First-principles data

At the BEEF-vdW level, neutral interstitial B in cubic InCa6O8 (Fm-3m) (30-atom cell, from the pure elements) (remark: doubtful: it includes the strain energy of another functional's geometry) shows a formation energy of -4.55 eV.

According to r2SCAN, a neutral vacant La site in orthorhombic AlPd4La (Cmmm) (36-atom cell, from the pure elements) has a formation energy of 4.76 eV.